Computed values

transition-state theory on r²SCAN+rVV10 run on Ru(0001) (clean surface), dicobalt hexacarbonyl tert-butylacetylene adsorbed on a full inhibitor layer of aniline (bound by aniline → C6H6N* + ½ H2; 1.9 per nm²), less one molecule per cell,, A = 1.57 nm² per cell (remark: not checked against measurements; with estimated vibrations) finished: Arrhenius activation energy of molecular desorption (250 °C) = 7.75 eV, log10 of the prefactor of molecular desorption in s⁻¹ (250 °C) = 22.6, log10 of the rate constant of molecular desorption in s⁻¹ (150 °C) = -69.7, log10 of the rate constant of molecular desorption in s⁻¹ (250 °C) = -52.0, log10 of the rate constant of molecular desorption in s⁻¹ (350 °C) = -40.0
ωB97M-V//r²SCAN+rVV10 run on fluorine-functionalized amorphous SiO2 at a coverage of 4.1 F/nm², reaction MoOCl4 → MoOCl3* + Cl*, A = 1.45 nm² per cell (remark: r2SCAN+rVV10 missed its lab check on barriers; one patch of a glass that a learned potential made; the slab has a lower form) finished: activation barrier (from the adsorbed state) = 2.70 eV, transition-state energy (relative to the separated reactants) = 1.93 eV
transition-state theory on optB88-vdW//r²SCAN+rVV10 run on Cu(110) (clean surface), tricarbonyl(trimethylenemethane)ruthenium adsorbed on a full inhibitor layer of aniline (bound by aniline → C6H6N* + ½ H2; 3.7 per nm²), less one molecule per cell,, A = 1.08 nm² per cell (remark: not checked against measurements; with estimated vibrations) finished: Arrhenius activation energy of molecular desorption (250 °C) = 0.74 eV, log10 of the rate constant of molecular desorption in s⁻¹ (150 °C) = 8.7, log10 of the rate constant of molecular desorption in s⁻¹ (250 °C) = 10.4, log10 of the rate constant of molecular desorption in s⁻¹ (350 °C) = 11.5
r²SCAN+rVV10 run on amorphous HfO2 with 6.7 OH/nm², reaction O-H* + Mo(NMe2)4 → O-Mo(NMe2)3* + HNMe2 (Mo(NMe2)4 = tetrakis(dimethylamido)molybdenum), A = 1.19 nm² per cell (remark: not checked against measurements; one patch of a glass that a learned potential made; the path was followed in a higher electronic state) finished: reaction energy (from the separated reactants to the adsorbed products) = -2.31 eV, desorption energy of the gaseous product = 0.90 eV